First-principles data

1. Na2AgCl3 (Fmmm): r2SCAN meta-GGA elastic stiffness coefficient c44 11.12 GPa, polycrystalline Poisson's ratio ν (Hill average) 0.315, polycrystalline longitudinal sound velocity 4.053 km/s, aggregate shear-wave velocity VS 2.108 km/s, ΘD (elastic) 251.5 K
2. GeSc2Te4 (I-4m2): HSE06 hybrid DFT calculated minimum direct band gap 0.806 eV
3. CdAl4Sb3AsSe (Pm): r2SCAN meta-GGA (remark: doubtful: it includes the strain energy of another functional's geometry) formation energy -0.42 eV per atom
4. Ag2CuAl2 (010) (Imm2), d_slab = 5.6 Å: HSE06 hybrid DFT WF 4.17 eV